Calculated properties

Within PBEsol + Landauer transport, the C11b MoSi2(110) / 7 atomic planes of N-terminated rock-salt TaN(111) / C11b MoSi2(110) junction (listed from the bottom up, matched at 3:7:3 surface cells, strained by up to 3.3%, each crystal's close-packed rows turned from the last one's by 19° then 19°) (remark: the same calculation in r2SCAN missed its lab check on sharp joins of pure metals; an idealized interface; a layer is distorted or partly rebuilt; this functional has a lower form; sensitive to the cell, as the crystal has few channels) is found to have a specific resistance of 407 fΩ m², a mean electron reflection probability of 98.0 % and a Landauer conductance per area of 0.002408 ×10¹⁵ S/m².
the (50-53) twin grain boundary in WC-structured TaN was studied in r2SCAN + Landauer transport (remark: this method missed its lab check on pure metals' clean boundaries; a lower structure may exist; sensitive to the cell, as the crystal has few channels), where its specific resistance equals 108 fΩ m², its mean electron reflection probability equals 78.0 % and its Landauer conductance per area equals 0.007216 ×10¹⁵ S/m².
the TaN(111)/Cu(111) contact (N-terminated rock-salt TaN, fcc Cu) (listed from the bottom up, matched at 9:13 surface cells, strained by up to 1.2%, each crystal's close-packed rows turned from the last one's by 14°) was studied in r2SCAN + Landauer transport (remark: this method missed its lab check on sharp joins of pure metals; an idealized interface; a form of nearly equal energy has another resistance; a layer is distorted or partly rebuilt), where its specific resistance equals 3.83 fΩ m², its mean electron reflection probability (incident from the upper Cu) equals 80.3 % and its Landauer conductance per area equals 0.2185 ×10¹⁵ S/m².
Within PBEsol + spin-orbit coupling + Landauer transport, the hcp Ru(0001) / CsCl-type OsAl(110) junction (listed from the bottom up, matched at 10:5 surface cells, strained by up to 2.4%, close-packed rows parallel) (remark: the same calculation in r2SCAN missed its lab check on sharp joins of pure metals; an idealized interface) is found to have a specific resistance of 1.06 fΩ m², a mean electron reflection probability (incident from the lower Ru) of 65.6 %, a mean electron reflection probability (incident from the upper OsAl) of 54.2 % and a Landauer conductance per area of 0.5679 ×10¹⁵ S/m².
the N-terminated rock-salt TaN(111) / CsCl-type NiAl(110) junction (listed from the bottom up, matched at 11:8 surface cells, strained by up to 1.8%, each crystal's close-packed rows turned from the last one's by 8°) was studied in PBEsol + spin-orbit coupling + Landauer transport (remark: the same calculation in r2SCAN missed its lab check on sharp joins of pure metals; an idealized interface; a form of nearly equal energy has another resistance; a layer is distorted or partly rebuilt), where its specific resistance equals 5.41 fΩ m² and its Landauer conductance per area equals 0.1609 ×10¹⁵ S/m².